DFT results

| compound | symmetry | case | functional | remark | result |
|---|---|---|---|---|---|
| alpha-Al$_2$O$_3$ | - | Ru interstitial defect, charge -1, spin 1/2, about C1 symmetry, nucleus: Al with 4 O at 1.78 to 2.00 Å and 1 Ru at 2.28 Å, 2.28 Å from the atom with the most spin | HSE06 hybrid DFT | this charge is never the stable one | quadrupole coupling eQVzz/h of ²⁷Al -10.4 MHz; field-gradient asymmetry η 0.47; net spin on the atom (in its Voronoi cell) -0.009 electrons; net s spin on the atom (in its PAW sphere) -0.002 electrons; net p spin on the atom (in its PAW sphere) -0.004 electrons; net d spin on the atom (in its PAW sphere) -0.001 electrons |
| wurtzite AlN | P6$_3$mc | Ag atom occupying an Al lattice site, charge +1, spin 3/2, about C3v symmetry, nucleus: Al with 4 N at 1.87 to 1.89 Å, 3.17 Å from the atom with the most spin, mean of 6 alike | r2SCAN on HSE06 geometries | - | quadrupole coupling eQVzz/h of ²⁷Al -2.84 MHz; net spin on the atom (in its Voronoi cell) 0.003 electrons |